First-principles data

formula  symmetry  system  functional  remark  result
ordered HfSi₀.₅Ge₀.₅O₄  Cmmm  1 + 1 superlattice  DFT (PBE)  doubtful: it includes the strain energy of another functional's geometry  E_form -2.7 eV atom⁻¹
ZrTiNbN3  P3m1  -  PET-OMAD-S (machine-learned potential)  -  C44 186.8 GPa; ν (Hill average) 0.288; aggregate compressional wave velocity VP 7.804 km s⁻¹; vt (polycrystal) 4.262 km s⁻¹; Debye characteristic temperature from elastic data 645.8 K
PdPtTe₂Se₂  P3m1  1 + 1 superlattice  LDA (VWN)  -  D(E) averaged from about 0.4 eV below to about 0.4 eV above EF 0.385 states/eV per atom
Sn2SSe3  P3m1  -  GLLB-SC  -  CBM effective mass 0.31 m0